| Formula | Space group | Case | Method | Remark | ¹⁷O principal hyperfine coupling constant (smallest in magnitude) [MHz] | Principal component of A(¹⁷O) with the second-largest magnitude [MHz] | ¹⁷O principal hyperfine coupling constant (largest in magnitude) [MHz] | Core contribution to the ¹⁷O Fermi contact term [MHz] |
|---|---|---|---|---|---|---|---|---|
| monoclinic hafnium oxide | - | W_Hf-Sn_Hf, charge -1, spin 1/2, about C1 symmetry, nucleus: O with 3 Hf at 2.12 to 2.19 Å and 1 Sn at 2.33 Å, 5.57 Å from the atom with the most spin | hybrid DFT (HSE06) | this charge is never the stable one; may be spin-contaminated | 85.6 | 86.0 | 118 | -7.76 |
| alpha-Al2O3 | R-3c | Ca on Al's site next to interstitial H, charge +2, spin 1, about C1 symmetry, nucleus: O with 4 Al at 1.88 to 2.12 Å and 1 O at 2.14 Å, 7.11 Å from the atom with the most spin | hybrid DFT (HSE06) | - | 9.86 | 9.96 | -104 | 32.1 |